hybrid DFT (HSE06) predicts that the P_O defect (5-fold site) in KBa3Ru2O9 (P-3m1, No. 164) (1-in-18 replacement) (remark: not the ground state; doubtful: it includes the strain energy of another functional's geometry) has a substitution energy of 3.57 eV.

hybrid DFT (HSE06) gives the Cl_O defect (5-fold site) in Sr2MgTeO6 (C2/m, No. 12) (1-in-24 replacement) a substitution energy of 4.12 eV.